Computed values

With harmonic transition-state theory on optB88-vdW//rev-vdW-DF2, we obtain for the reaction Ru(EtCp)2* → Ru(cyclo[C(CHCH3)CHCHCHCH])(EtCp)* + H* on Al-terminated RuAl(100) precovered with 13.6 H per nm² (1.61 nm² cell) (remark: the same calculation in rev-vdW-DF2 missed its lab check on clean surfaces' barriers; may be too fast, as any rise to the separated fragments isn't counted) a log10 of the forward rate constant in s⁻¹ (200 °C) of 2.9, a log10 of the forward rate constant in s⁻¹ (300 °C) of 4.6 and a log10 of the forward rate constant in s⁻¹ (400 °C) of 5.8.
With r2SCAN, we obtain for Al_Zn–V_Ga in InGaZnO4 (P2/m) (with its cations ordered, net spin 1 μB at charge +1 and 0 μB at charge 0) (remark: one charge is never the lowest (negative U); the spin is unsure; such values missed their lab check) an effective phonon energy (charge +1, along the +1/0 configuration coordinate) of 18 meV, a relaxation energy (charge 0, from the geometry of charge +1) of 1.34 eV, a Huang Rhys factor (charge 0, from the geometry of charge +1) of 60 and an effective phonon energy (charge 0, along the +1/0 configuration coordinate) of 19 meV.
Calculations on the dissociation of adsorbed HCOOH into adsorbed HCOO and H on CH2CHCH2-precovered Mo(110) (2.7 CH2CHCH2 per nm²) (1.12 nm² cell) with RPBE//rev-vdW-DF2 (remark: not checked against measurements) yield a reaction energy (each species adsorbed separately) of -1.22 eV.
With LAK on r²SCAN geometries, we obtain for an O atom (bonded to 1 Ga and 2 Zn; 3.21 Å from the defect) at interstitial H (charge +1; as a hydroxyl; nearest metals Zn at 2.3 Å, Ga at 2.5 Å, Ga at 2.6 Å, Zn at 2.7 Å and Ga at 3.1 Å) in a-In–Ga–Zn–O with cation ratio In:Ga:Zn = 1:3:6 (remark: such values missed their lab check; a learned potential made the glass) a quadrupole coupling C_Q of ¹⁷O of -4.33 MHz.